First-principles data

* a-SiO2 slab with 4.1 surface OH per nm², methoxo(methyl)bis(methylcyclopentadienyl)hafnium adsorbed on a full inhibitor layer of bis(dimethylamino)dimethylsilane (bound by SiMe2(NMe2)2 + H* → SiC4H12N* + C2H7N; 2.1 per nm²), less one molecule per cell,, cell footprint 1.45 nm²: transition-state theory on rev-vdW-DF2//r²SCAN+rVV10 (remark: not checked against measurements; one patch of a glass that a learned potential made; the reference layer relaxed to a lower form; the slab has a lower form; with estimated vibrations) activation energy of non-dissociative desorption at 250 °C (Arrhenius) 0.74 eV, log10 of the rate coefficient for molecular desorption in s⁻¹ at 150 °C 9.9, log10 of the rate coefficient for molecular desorption in s⁻¹ at 250 °C 11.6, log10 of the rate coefficient for molecular desorption in s⁻¹ at 350 °C 12.7
* amorphous Si3N4 with 4.3×10¹⁴ cm⁻² NH2 and 4.3×10¹⁴ cm⁻² NH, hexanethiol adsorbed, cell footprint 1.16 nm²: transition-state theory on rev-vdW-DF2//r²SCAN+rVV10 (remark: not checked against measurements; one patch of a glass that a learned potential made; the slab has a lower form) activation energy of non-dissociative desorption at 250 °C (Arrhenius) 0.71 eV, log10 of the rate coefficient for molecular desorption in s⁻¹ at 150 °C 9.4, log10 of the rate coefficient for molecular desorption in s⁻¹ at 250 °C 11.1, log10 of the rate coefficient for molecular desorption in s⁻¹ at 350 °C 12.1, log10 of the rate coefficient for molecular desorption in s⁻¹ at 450 °C 12.9